First-principles data

compound  case  functional  remark  result
an O vacancy with added 2 H near the interface of amorphous Al2O3 on amorphous InGa3Zn2O8  2.6 Å into the amorphous InGa3Zn2O8 from interface 1  HISS  one site in one model; a metastable level in HSE06; the passivant doesn't stay bonded at the defect; includes a wider rearrangement of the stack; an unsure charge correction; its depth differs with its charge; the same calculation in HSE06 missed its lab check  (+3/+2) charge transition level above the a-InGa3Zn2O8 VBM 1.68 eV
an O vacancy with added N near the interface of amorphous HfO2 on amorphous InGa3Zn2O8  6.3 Å into the amorphous InGa3Zn2O8 from interface 1  HSE06  one site in one model; this method missed its lab check  (+1/0) charge transition level above the a-InGa3Zn2O8 VBM 1.63 eV; (0/-1) charge transition level above the a-InGa3Zn2O8 VBM 1.76 eV